DFT results

HfO$_4$Si (I4$_1$/amd), B$_\text{Si}$–Ti$_\text{Hf}$ pair, charge 0, spin 1/2, about Cs symmetry, nucleus: O with 1 Si at 1.62 Å, 1 Hf at 2.09 Å and 1 Ti at 2.26 Å, 2.67 Å from the atom with the most spin, mean of 2 alike; r²SCAN on HSE06 geometries (remark: a lower, rearranged state exists); quadrupole coupling eQVzz/h of ¹⁷O: 2.85 MHz; net spin on the atom (in its Voronoi cell): 0.021 electrons
monoclinic HfO2 (P21/c), Lu on Hf's site next to Sc on Hf's site, charge -1, spin 1/2, about C1 symmetry, nucleus: O with 1 Sc at 2.10 Å, 1 Hf at 2.20 Å and 1 Lu at 2.24 Å, with the most spin; r²SCAN on HSE06 geometries (remark: this charge is never the stable one); quadrupole coupling eQVzz/h of ¹⁷O: -12.9 MHz; net spin on the atom (in its Voronoi cell): 0.726 electrons
hexagonal La$_2$O$_3$, F$_\text{O}$–Ge$_\text{La}$ pair, charge -1, spin 1/2, on the O site with 4 La at a mean 2.39 Å, about C1 symmetry, nucleus: O with 3 La at 2.25 to 2.34 Å, 2.65 Å from the atom with the most spin; r²SCAN on HSE06 geometries (remark: this charge is never the stable one); quadrupole coupling eQVzz/h of ¹⁷O: -1.34 MHz; net spin on the atom (in its Voronoi cell): 0.052 electrons
monoclinic O$_2$Zr (P2$_1$/c), Y$_\text{Zr}$ defect, charge +1, spin 1, about C1 symmetry, nucleus: O with 2 Zr at 2.17 to 2.20 Å and 1 Y at 2.37 Å, with the most spin; r²SCAN on HSE06 geometries (remark: a lower, rearranged state exists); quadrupole coupling eQVzz/h of ¹⁷O: -12.7 MHz; net spin on the atom (in its Voronoi cell): 0.715 electrons
rutile O$_2$Ti, Tc$_\text{Ti}$ defect, charge -2, spin 3/2, about Cs symmetry, nucleus: O with 2 Ti at 1.86 to 1.95 Å and 1 Tc at 2.06 Å, 2.06 Å from the atom with the most spin, mean of 2 alike; r²SCAN on HSE06 geometries (remark: this charge is never the stable one); quadrupole coupling eQVzz/h of ¹⁷O: -2.52 MHz; net spin on the atom (in its Voronoi cell): 0.041 electrons
β-Ga$_2$O$_3$ (C2/m), Al$_\text{Ga}$–Be$_\text{Ga}$ pair, charge +1, spin 1, on the Ga site with 4 O at a mean 1.84 Å and the Ga site with 6 O at a mean 2.00 Å, about C1 symmetry, nucleus: O with 3 Ga at 1.87 to 1.98 Å, 4.65 Å from the atom with the most spin; r²SCAN on HSE06 geometries; quadrupole coupling eQVzz/h of ¹⁷O: 1.13 MHz; net spin on the atom (in its Voronoi cell): 0.236 electrons
corundum (Al$_2$O$_3$), N$_\text{O}$–Si$_\text{Al}$ pair, charge +1, spin 1/2, about C1 symmetry, nucleus: O with 4 Al at 1.85 to 2.03 Å, 2.72 Å from the atom with the most spin; r²SCAN on HSE06 geometries; quadrupole coupling eQVzz/h of ¹⁷O: 2.24 MHz; net spin on the atom (in its Voronoi cell): 0.041 electrons
C-type O$_3$Y$_2$, Ca$_\text{Y}$–N$_\text{O}$ pair, charge +1, spin 1/2, on the Y site with 6 O at a mean 2.28 Å, about C1 symmetry, nucleus: O with 1 N at 1.39 Å, 1 Ca at 2.32 Å and 2 Y at 2.44 to 2.52 Å, 1.39 Å from the atom with the most spin; r²SCAN on HSE06 geometries; quadrupole coupling eQVzz/h of ¹⁷O: -11.4 MHz; net spin on the atom (in its Voronoi cell): 0.210 electrons
wurtzite ZnO (P63mc), Re on Zn's site, charge +3, spin 1, about C3v symmetry, nucleus: O with 4 Zn at 1.90 to 2.00 Å, 4.36 Å from the atom with the most spin, mean of 6 alike; r²SCAN on HSE06 geometries; quadrupole coupling eQVzz/h of ¹⁷O: -0.80 MHz; net spin on the atom (in its Voronoi cell): 0.004 electrons
HfO$_4$Zr (Pc), La$_\text{Zr}$–W$_\text{Hf}$ pair, polar orthorhombic phase, Hf and Zr in alternate (001) planes, charge -3, spin 1, about C1 symmetry, nucleus: O with 2 Zr at 2.00 to 2.10 Å and 1 W at 2.07 Å, 2.07 Å from the atom with the most spin; PBEsol on HSE06 geometries (remark: the sign means little, as η is near 1); quadrupole coupling eQVzz/h of ¹⁷O: 1.74 MHz
MgO (Fm-3m), Rh on Mg's site, charge +2, spin 1/2, about D4h symmetry, nucleus: O with 6 Mg at 2.05 to 2.13 Å, 4.68 Å from the atom with the most spin, mean of 8 alike; r²SCAN on HSE06 geometries; quadrupole coupling eQVzz/h of ¹⁷O: -0.32 MHz; net spin on the atom (in its Voronoi cell): 0.003 electrons
alpha-quartz GeO$_2$ (P3$_1$21), Mg$_\text{Ge}$ defect, charge +2, spin 2, about C1 symmetry, nucleus: O with 1 Ge at 1.82 Å and 1 Mg at 2.13 Å, 3.07 Å from the atom with the most spin, mean of 3 alike; r²SCAN on HSE06 geometries (remark: a lower, rearranged state exists; the ground state is unsure); quadrupole coupling eQVzz/h of ¹⁷O: -13.3 MHz; net spin on the atom (in its Voronoi cell): 0.872 electrons